Computed values

Within r2SCAN, BaMn3S4 (Pma2, orthorhombic) is found to have a formation energy from the elements of -1.41 eV/atom.
BaCa2MnPHF4 (R3m, rhombohedral) was studied in r2SCAN, where its formation energy from the elements equals -2.82 eV/atom.
LiBaLaTeO6 (R3, rhombohedral) was studied in r²SCAN+rVV10, where its formation energy from the elements equals -2.59 eV/atom.
Pt2In3Al2 (Immm) was studied in r2SCAN, where its formation energy from the elements equals -0.63 eV/atom.
VCo3Be2 (P-3m1, trigonal) was studied in r2SCAN, where its formation energy from the elements equals -0.22 eV/atom.
Within r2SCAN, Fe4Rh3Pd (P4/mmm, tetragonal) is found to have a formation energy from the elements of -0.17 eV/atom.
Within r2SCAN, YMgCu4 (Cmmm, orthorhombic) is found to have a formation energy from the elements of -0.16 eV/atom.
InVO4 (P-1, triclinic) was studied in r2SCAN, where its formation energy from the elements equals -2.24 eV/atom.
ZrWO4 (Cmcm, orthorhombic) was studied in r2SCAN, where its formation energy from the elements equals -2.70 eV/atom.
TiMoAl2 (P2_1/m, monoclinic) was studied in r2SCAN, where its formation energy from the elements equals -0.39 eV/atom.
Within r²SCAN+rVV10, KCuS (Cmcm, orthorhombic) is found to have a formation energy from the elements of -0.85 eV/atom.
Within r2SCAN, Tl2ZrO3 (P2_1/m, monoclinic) (spin-restricted) is found to have a formation energy from the elements of -2.17 eV/atom.
Within r2SCAN, TaMo2C2 (R-3m, rhombohedral) is found to have a formation energy from the elements of -0.29 eV/atom.
Within r2SCAN, TiIn2Sn (P2/m, monoclinic) is found to have a formation energy from the elements of -0.20 eV/atom.
Within r2SCAN, Y2PtO5 (C2/m, monoclinic) (spin-restricted) is found to have a formation energy from the elements of -2.71 eV/atom.
Within r²SCAN+rVV10, AgGaSnO2 (P1, triclinic) is found to have a formation energy from the elements of -1.27 eV/atom.
In the lab, CdBr2 (hexagonal) shows a formation enthalpy of -316 kJ/mol (298 K). CdBr2 (Pnnm) was studied in r²SCAN+rVV10, where its formation energy from the elements equals -1.00 eV/atom.
Within r²SCAN+U+rVV10, HoCoFeCl7 (C2, monoclinic) is found to have a formation energy from the elements of -1.71 eV/atom.
Pd2C (P-31m) was studied in r2SCAN, where its formation energy from the elements equals 0.08 eV/atom.
Within r²SCAN+rVV10, Co2Sb2Se5 (P2_1/m, monoclinic) is found to have a formation energy from the elements of -0.18 eV/atom.
Zr3C (Fddd, orthorhombic) was studied in r2SCAN, where its formation energy from the elements equals -0.44 eV/atom.
TiNb2O5 (Cc, monoclinic) was studied in r²SCAN+U, where its formation energy from the elements equals -2.91 eV/atom.
MgFeGa (Cmcm, orthorhombic) was studied in r2SCAN, where its formation energy from the elements equals -0.14 eV/atom.
Within r2SCAN, KNaTiF6 (Pnma, orthorhombic) is found to have a formation energy from the elements of -3.48 eV/atom.